| crystal | space group | system | functional | (+1/0) donor level above the valence band [eV] | (+1/0) donor level below the conduction band [eV] |
|---|---|---|---|---|---|
| MgHf2O5 | Cmcm | F on O's site, site 8f at 0 0.05 0.11 | r2SCAN with HSE06 band edges | 5.46 | 1.00 |